{"formula": "(0 1 0)-oriented YHOSe surface", "sg": "P2_1/m", "case": "13.8 Å thick film", "xc": "DFT (PBEsol)", "specific surface energy [J m-2]": 0.7}